Simulation summary

| compound | system | theory | remark | XPS chemical shift of Hf 4f7/2 from the substrate component [eV] |
|---|---|---|---|---|
| a-HfO$_{2}$ with OH coverage of 6.7 nm⁻² | surface Hf atom (bonded to 6 O, and to N of the adsorbate; 1.4 Å below the adsorbate-free surface's top heavy atom) beside intact adsorbed ZrCp(NMe2)3, at a coverage of 0.84/nm² | HSE06 ΔSCF on r2SCAN+rVV10 geometries | its lab check passed, but had no case like this; one small patch, and a learned potential made the glass; a bond of the surface opens; less sure for a transition metal in a compound | 0.62 |